Computed values

- non-crystalline In–Ga–Zn oxide with [In]:[Ga]:[Zn] = 1:4:1, Ga atom (bonded to 4 O; 3.96 Å from the defect) at interstitial H (charge -1; as a hydroxyl; nearest metals Ga at 2.5 Å, Ga at 2.6 Å, In at 2.8 Å, Ga at 2.8 Å and Ga at 3.6 Å): r2SCAN (remark: such values missed their lab check; a learned potential made the glass; metals trap two of the electrons, and in HSE06 such forms are almost never as stable as charge +1) ⁷¹Ga quadrupolar coupling constant C_Q -16.4 MHz, η (EFG) 0.68
- a-In-Ga-O (cation ratio In:Ga = 1:2), Ga atom (with a share of the trapped electrons; neighbours O at 1.84 and 2.07 Å; nearest metal In at 2.75 Å; 0.8 Å from the defect) at an O vacancy with one H 2.7 Å away (charge -1; as H on metal; the missing O was bonded to 1 In and 2 Ga; the metals nearest to the vacant site are Ga at 0.8 Å, In at 2.3 Å, Ga at 2.8 Å, Ga at 3.2 Å and Ga at 3.5 Å): LAK on r²SCAN geometries (remark: such values missed their lab check; a learned potential made the glass; metals trap two of the electrons, and in HSE06 such forms are almost never as stable as charge +1; the sign means little, as η is near 1) ⁷¹Ga quadrupolar coupling constant C_Q -44.9 MHz, η (EFG) 0.94
- non-crystalline In–Ga–Zn oxide with [In]:[Ga]:[Zn] = 3:2:1, Ga atom (bonded to 4 O; 3.48 Å from the defect) at an O vacancy (charge +2; the missing O was bonded to 1 In, 2 Ga and 1 Zn; nearest metals Zn at 2.4 Å, Ga at 2.5 Å, In at 2.8 Å, Ga at 2.9 Å and Ga at 3.5 Å): LAK on r²SCAN geometries (remark: such values missed their lab check; a learned potential made the glass) ⁷¹Ga quadrupolar coupling constant C_Q 3.3 MHz
- a-In-Ga-O (cation ratio In:Ga = 2:1), Ga atom (bonded to 5 O at 1.88 to 2.05 Å), defect-free, quenched sample 7: r²SCAN with semicore states (remark: such values missed their lab check; a learned potential made the glass) ⁷¹Ga quadrupolar coupling constant C_Q -15.3 MHz
- a-Ga-Zn-O (cation ratio Ga:Zn = 5:1), Ga atom (bonded to 4 O; 2.85 Å from the defect) at interstitial H (charge -1; as H on metal; nearest metals Ga at 1.5 Å, Ga at 2.5 Å, Ga at 2.8 Å, Ga at 2.9 Å and Ga at 2.9 Å): LAK on r²SCAN geometries (remark: such values missed their lab check; a learned potential made the glass; usually not the lowest form at this charge; includes a lasting rearrangement of the glass) ⁷¹Ga quadrupolar coupling constant C_Q -21.8 MHz
- amorphous Ga-Zn oxide (Ga:Zn = 1:1), Ga atom (bonded to 4 O; 3.41 Å from the defect) at interstitial H (charge -1; as a hydroxyl; nearest metals Zn at 2.5 Å, Zn at 2.6 Å, Zn at 3.0 Å, Ga at 3.0 Å and Zn at 3.2 Å): LAK on r²SCAN geometries (remark: such values missed their lab check; a learned potential made the glass; metals trap two of the electrons; the sign means little, as η is near 1) ⁷¹Ga quadrupolar coupling constant C_Q -8.8 MHz
- non-crystalline In–Ga–Zn oxide with [In]:[Ga]:[Zn] = 3:1:1, Ga atom (bonded to 4 O; 3.86 Å from the defect) at an O vacancy with one H 2.8 Å away (charge -1; as H on metal; the missing O was bonded to 3 In and 1 Ga; the metals nearest to the vacant site are Ga at 1.4 Å, In at 2.0 Å, In at 2.5 Å, In at 3.6 Å and Ga at 3.9 Å): LAK on r²SCAN geometries (remark: such values missed their lab check; a learned potential made the glass; metals trap two of the electrons, and in HSE06 such forms are almost never as stable as charge +1) ⁷¹Ga quadrupolar coupling constant C_Q 9.3 MHz
- non-crystalline In–Ga–Zn oxide with [In]:[Ga]:[Zn] = 2:3:1, Ga atom (bonded to 4 O; 3.42 Å from the defect) at interstitial H (charge -1; as a hydroxyl; nearest metals Ga at 2.5 Å, In at 2.6 Å, In at 2.7 Å, In at 3.0 Å and In at 3.2 Å): HSE06 on r²SCAN geometries (remark: such values missed their lab check; a learned potential made the glass; it may ionize in a larger cell; metals trap two of the electrons, and in HSE06 such forms are almost never as stable as charge +1) ⁷¹Ga quadrupolar coupling constant C_Q 15.2 MHz
- a-In-Ga-O (cation ratio In:Ga = 1:5), Ga atom (bonded to 5 O; 2.33 Å from the defect) at an O vacancy (charge 0; the missing O was bonded to 4 Ga; nearest metals Ga at 1.5 Å, Ga at 2.0 Å, Ga at 2.3 Å, Ga at 2.4 Å and Ga at 3.3 Å): LAK on r²SCAN geometries (remark: such values missed their lab check; a learned potential made the glass) ⁷¹Ga quadrupolar coupling constant C_Q -14.7 MHz
- amorphous Ga-Zn oxide (Ga:Zn = 2:1), Ga atom (with a share of the trapped electrons; neighbours O at 1.91, 1.93 and 1.94 Å; nearest metal Zn at 2.37 Å; 4.08 Å from the defect) at an O vacancy holding one H (charge -1; as H on metal; the missing O was bonded to 2 Ga and 2 Zn; nearest metals Ga at 1.6 Å, Ga at 2.1 Å, Zn at 2.4 Å, Zn at 3.3 Å and Zn at 3.4 Å): LAK on r²SCAN geometries (remark: such values missed their lab check; a learned potential made the glass; metals trap two of the electrons; includes a lasting rearrangement of the glass) ⁷¹Ga quadrupolar coupling constant C_Q -31.9 MHz, η (EFG) 0.48
- Ga2O3 (amorphous), Ga atom (bonded to 4 O at 1.81 to 1.87 Å), defect-free, quenched sample 8: r²SCAN with semicore states (remark: such values missed their lab check; a learned potential made the glass) ⁷¹Ga quadrupolar coupling constant C_Q 17.0 MHz
- amorphous In-Ga-Zn oxide (In:Ga:Zn = 1:3:6), Ga atom (bonded to 5 O; 2.77 Å from the defect) at interstitial H (charge -1; as a hydroxyl; nearest metals Ga at 2.5 Å, Zn at 2.7 Å, Ga at 2.8 Å, Zn at 2.9 Å and In at 2.9 Å): r2SCAN (remark: such values missed their lab check; a learned potential made the glass; metals trap two of the electrons, and in HSE06 such forms are almost never as stable as charge +1; includes a lasting rearrangement of the glass) ⁷¹Ga quadrupolar coupling constant C_Q 24.0 MHz, η (EFG) 0.53
- amorphous InGaZnO4, Ga atom (bonded to 4 O; 2.98 Å from the defect) at an O vacancy holding one H (charge -1; as H on metal; the missing O was bonded to 2 In and 2 Zn; nearest metals Zn at 1.8 Å, Zn at 2.0 Å, In at 2.1 Å, In at 2.6 Å and Zn at 3.8 Å): HSE06 on r²SCAN geometries (remark: such values missed their lab check; a learned potential made the glass; it may ionize in a larger cell; metals trap two of the electrons, and in HSE06 such forms are almost never as stable as charge +1) ⁷¹Ga quadrupolar coupling constant C_Q -21.5 MHz
- amorphous In-Ga-Zn oxide (In:Ga:Zn = 1:2:1), Ga atom (bonded to 4 O at 1.81 to 1.86 Å), defect-free, quenched sample 5: r²SCAN with semicore states (remark: such values missed their lab check; a learned potential made the glass) ⁷¹Ga quadrupolar coupling constant C_Q -11.6 MHz
- a-Ga-Zn-O (cation ratio Ga:Zn = 1:2), Ga atom (bonded to 4 O at 1.82 to 1.88 Å), defect-free, quenched sample 6: LAK on r²SCAN geometries (remark: such values missed their lab check; a learned potential made the glass) ⁷¹Ga quadrupolar coupling constant C_Q -7.3 MHz
- non-crystalline In–Ga–Zn oxide with [In]:[Ga]:[Zn] = 1:1:2, Ga atom (bonded to 4 O; 2.86 Å from the defect) at interstitial H (charge -1; as a hydroxyl; nearest metals Zn at 2.4 Å, In at 2.6 Å, In at 2.7 Å, Ga at 2.9 Å and Zn at 2.9 Å): HSE06 on r²SCAN geometries (remark: such values missed their lab check; a learned potential made the glass; it may ionize in a larger cell; metals trap two of the electrons, and in HSE06 such forms are almost never as stable as charge +1; includes a lasting rearrangement of the glass) ⁷¹Ga quadrupolar coupling constant C_Q -10.8 MHz
- a-In-Ga-O (cation ratio In:Ga = 1:1), Ga atom (bonded to 4 O; 3.85 Å from the defect) at an O vacancy holding one H (charge +1; as H on metal; the missing O was bonded to 3 In and 1 Ga; nearest metals Ga at 1.9 Å, In at 2.3 Å, In at 2.6 Å, In at 2.7 Å and Ga at 3.6 Å): HSE06 on r²SCAN geometries (remark: such values missed their lab check; a learned potential made the glass) ⁷¹Ga quadrupolar coupling constant C_Q 11.8 MHz
- non-crystalline In–Ga–Zn oxide with [In]:[Ga]:[Zn] = 2:1:2, Ga atom (bonded to 4 O; 3.96 Å from the defect) at interstitial H (charge -1; as a hydroxyl; nearest metals Zn at 2.6 Å, Zn at 2.7 Å, In at 2.7 Å, Ga at 3.0 Å and Zn at 3.2 Å): HSE06 on r²SCAN geometries (remark: such values missed their lab check; a learned potential made the glass; it may ionize in a larger cell; metals trap two of the electrons, and in HSE06 such forms are almost never as stable as charge +1; includes a lasting rearrangement of the glass) ⁷¹Ga quadrupolar coupling constant C_Q 29.2 MHz